Simulation summary

[HSE06] monoclinic AgOP2Sc2 (C2/m), same cell size and shape as La2AgP2O: computed smallest direct gap = 1.040 eV
[PET-OMAD-S (machine-learned potential)] CaYSbS (R3m): elastic constant C44 = 47.33 GPa, Poisson's ratio (Hill average) = 0.245, longitudinal speed of sound in a polycrystal = 4.735 km/s, transverse speed of sound in a polycrystal = 2.752 km/s, elastic Debye temperature = 308.4 K